DFT results

## H-transfer step from adsorbed Ir(CH2CHCH2)3 to the Ir(211) surface, Ir(CH2CHCH2)3* → Ir(CH2CHCH2)2(CH2CCH2)* + H*
rev-vdW-DF2 results
d(C–H) at the transition state for the bond being cleaved: 1.54 Å
magnitude of the imaginary frequency at the transition state in the rigid-slab approximation: 747 cm⁻¹
net Bader charge of the adsorbate at the transition state: -0.38 e
change in forward activation energy on including zero-point energy: -0.20 eV

## ZrF4 adsorbed on hydroxylated α-cristobalite SiO2(101) with 4.9 single Si–OH groups per nm², molecularly adsorbed at 0.61 per nm²
r²SCAN+rVV10 results
E_def,surf: 0.43 eV
adsorbate contribution to the deformation energy: 0.62 eV
interaction energy of the strained adsorbate and surface in the distortion/interaction analysis: -2.66 eV
nonlocal dispersion contribution to the adsorption energy: -0.23 eV
ΔZPE_ads: 0.03 eV
maximum harmonic frequency of the adsorbate: 691 cm⁻¹

## a-C:H network whose H atomic fraction is 36% (represented by C96H54), one Kr atom, guest stationary in the most stable position of one cell, its centre 2.34 Å from the nearest atom of the empty glass, nearest guest–host pair Kr–H at 2.44 Å
r²SCAN+rVV10 results
remark: the glass is a bond-switching model
QTAIM charge of Kr: 0.01 e
largest shift in position of a host atom: 0.28 Å
glass-network distortion energy ΔE_dist: 0.16 eV

## (0001)-oriented α-Al2O3 with its surface hydroxylated to 15.3 bridging OH per nm², Ti atom (bonded to 4 Cl, and to 3 O of the surface) of intact adsorbed TiCl4, at a coverage of 0.73/nm²
HSE06 ΔSCF on r²SCAN+rVV10 geometries results
remark: its lab check passed, but had no case like this; its calibration, in a metal, may not carry over; less sure, as electrons probably drifted into a level that the hole pulls down; less sure for a transition metal in a compound
Ti 2p3/2 binding energy (referenced to the vacuum level of the adsorbate-free surface, calibrated to one measured line): 462.19 eV